DFT results

pristine Ru(0001), reaction RuCp2 → C10H9Ru* + H* (by C-H scission; RuCp2 = bis(cyclopentadienyl)ruthenium) at a full inhibitor layer of 3-hexyne (bound by hexyne → C6H9* + ½ H2; 3.2 per nm²), 1.57 nm² periodic slab model | r2SCAN+rVV10 (remark: not checked against measurements; the inhibitors move aside, over an unknown barrier) | reaction energy before product desorption, relative to the separated reactants 1.37 eV
CH₃O* → HCHO* + H* on Mo(110) | rev-vdW-DF2 (remark: not checked against measurements) | reaction energy E_rxn, non-interacting separate adsorbates -0.23 eV